Simulation summary

Y3Ge2C12 [P-3m1] was studied in rev-vdW-DF2, where its volume equals 13.1 Å³/atom. Dy3Cu3Sb4 [I-43d] was studied in DFT-HSE06 (remark: 4f levels left out), where its theoretical band gap Eg equals 0.60 eV.